DFT (r2SCAN) run on RbKMoCl4Br2 [C2, monoclinic], -1.2% strain applied along the [001] axis finished: distance from Rb to its farthest first-shell neighbor = 3.815 Å, average Poisson strain = 0.399 %
DFT-PBEsol run on Fe7Sn [I4/mmm] finished: theoretical energy gap = 0.0 eV
r²SCAN-L run on In2AlN2As [Cm] finished: theoretical energy gap = 0.0 eV
hybrid DFT (HSE06) run on Cu2CdGeTe4 [I-4, tetragonal], (001)-plane biaxial strain: -3% finished: theoretical energy gap = 0.4 eV
PET-MAD-S 1.6 (machine-learned potential) run on Zr2Au2Al3Ga [Fmmm, orthorhombic] finished: lowest q = 0 optical phonon frequency ν_opt (minus sign if imaginary) = 49.47 cm-1
DFT (r2SCAN) run on BaOsF6 [R-3m, rhombohedral] finished: formation energy from the elements = -2.8 eV atom⁻¹
DFT-PBEsol run on Nb5Se4 [I4/m] finished: bulk modulus B = 128 GPa
MACE-MPA-0 (machine-learned potential) run on Ta3W2Mo3 [Immm, orthorhombic], +1.6% strain applied along the [010] axis finished: E_strain = 3.451 meV atom⁻¹, uniaxial tensile stress (negative in compression) = 4.164 GPa